We ran r2SCAN+rVV10//rev-vdW-DF2 on the reaction SiHOH* → OH* + SiH* on Ru(10-11) (remark: the same calculation in rev-vdW-DF2 missed its lab check) and found that its barrier height from the adsorbed reactant to the transition state is 0.77 eV.
We ran HISS on a vacant Al site (Va$_{Al}$) in sapphire (aluminium oxide) (spin state with total moment 2 μB for defect charge +1 and 3 μB for defect charge 0, metastable form of the defect at charge 0) (remark: a lower electronic state was found; such values missed their lab check) and found that its E$_{rel}$ (q = +1, from the q = 0 geometry) is 1.64 eV and its E$_{rel}$ (q = 0, from the q = +1 geometry) is 5.61 eV.
We ran DFT-r2SCAN on a Zn atom (bonded to 4 O; 3.53 Å from the defect) at an O vacancy (charge +2; the missing O was bonded to 1 In and 3 Zn; nearest metals Zn at 2.0 Å, Zn at 2.2 Å, Zn at 2.5 Å, In at 2.6 Å and Zn at 3.4 Å) in amorphous In-Zn oxide (In:Zn = 1:1) (remark: such values missed their lab check; a learned potential made the glass) and found that its zinc-67 quadrupolar coupling C_Q is 17.7 MHz and its asymmetry parameter η of the electric field gradient tensor is 0.64.
We ran ωB97M-V/SMD//B3LYP-D4 on the aqueous cleavage of the Si-O bond of Si(OH)2-O in the ring Si(OH)2O(SiH2O)3 (a cluster model of SiO2) by H3PO4 (3 additional explicit water molecules, 1 M etchant, associative mechanism) (remark: this method missed its lab check) and found that its reactant-complex free energy at 25 °C, referenced to the free reactants is 25.4 kJ/mol, its G$_{rel}$ of the 1st TS (forming Si–O bond, 25 °C, zero at separated reactants) is 58.7 kJ/mol, its ΔG of the first intermediate (adduct) vs. separated reactants at 25 °C is 52.3 kJ/mol, its ΔG of TS2 vs. separated reactants (H transfer, 25 °C) is 72.5 kJ/mol, its Gibbs energy ΔG of the 2nd intermediate (addition complex) relative to the infinitely separated reactants at 25 °C is 59.2 kJ/mol and its ΔG of the product complex vs. separated reactants (25 °C) is 28.5 kJ/mol.
When slip by 1/6[11-2] on (111) in Ge (space group Fd-3m) (in the glide set, with 2×10²⁰ free electrons per cm³) is calculated with LDA on r2SCAN geometries (remark: not checked against measurements), the unstable stacking-fault energy, relaxed only along the normal is 1572 mJ/m² and the γ-surface energy at the full slip vector, atoms relaxed only perpendicular to the slip plane is 72.3 mJ/m².
When Si segregated to the coincidence interface between Mo(001) and TiN(001) (area per solute 0.79 nm², supercell with 8:9 surface cells, rotation angle 45°, in-plane strains in TiN of -0.7% and -0.7%) is calculated with DFT-r2SCAN (remark: not checked against measurements; an idealized interface, with no sites tried inside the TiN), the segregation energy at the preferred site with respect to the substitutional position in bulk Mo (negative = exothermic) is -1.86 eV.
When an ordered monolayer of the thiol C10H5F17S (R-SH → RS* + ½ H2, R = 1H,1H,2H,2H-perfluorodecyl) on (110) face of bare tantalum is calculated with BEEF-vdW on rev-vdW-DF2 geometries (remark: not checked against measurements; a small difference, which magnifies errors), the differential reaction energy per molecule from 2.61 to 3.26 molecules/nm² (negative = favorable) is -4.5 eV and the differential reaction energy per molecule from 3.26 to 3.72 molecules/nm² (negative = favorable) is -2.4 eV.
We ran HSE06 + one-dimensional multiphonon theory on the H-Zn pair (H$_{i}$–Zn$_{Si}$) in diamond cubic elemental silicon (space group Fd$\bar{3}$m, No. 227) (total magnetization (μB): 1 for q = 0, 0 for q = -1) (remark: from an extrapolated curve; other routes probably dominate; such values missed their lab check badly, and real capture can be far faster) and found that its direct NMP electron capture cross section, 300 K, charge state 0 is 2.1e-23 cm², its direct NMP electron capture cross section, 450 K, charge state 0 is 1.3e-21 cm², its electron capture coefficient C$_n$ at 300 K by direct multiphonon capture, initial charge state 0 is 4.3e-16 cm³/s and its E$_σ$ for electron capture near 300 K, initial charge state q = 0 is 0.26 eV.